amorphous In-Ga-Zn oxide (In:Ga:Zn = 2:1:1), In atom (neighbours O at 2.08, 2.08, 2.18, 2.18 and 2.55 Å; nearest metal Zn at 3.18 Å; 4.01 Å from the defect) at an O vacancy (charge +1; the missing O was bonded to 3 In and 1 Ga; nearest metals In at 1.9 Å, In at 2.0 Å, Ga at 2.4 Å, In at 2.8 Å and Zn at 3.3 Å) by HSE06 on r2SCAN geometries (remark: a learned potential made the glass; it may ionize in a larger cell; this form is never the stable one in HSE06) => spin-up minus spin-down s-electron count in the atomic PAW sphere 0.003 electrons, n_p↑ − n_p↓ within the atomic PAW sphere 0.001 electrons, d spin density integrated over the atom's PAW sphere 0.000 electrons
amorphous Si3N4 with 4.3 NH2 and 4.3 NH per nm², reaction N-H* + MoO2(acac)2 → N-MoO2(acac)* + Hacac (MoO2(acac)2 = bis(acetylacetonato)dioxomolybdenum) at a full inhibitor layer of acetic acid (bound by AcOH + NH2* → C2H3O2* + NH3; 4.3 per nm²), 1.16 nm² cell by HSE06-D3(BJ)//r2SCAN+rVV10 (remark: not checked against measurements; its edge-sharing tetrahedra may be unusually reactive; one patch of a glass that a learned potential made; the slab has a lower form) => ΔE_rxn (separated reactants → adsorbed products) 0.03 eV, ΔE, separated reactants → separated products -0.21 eV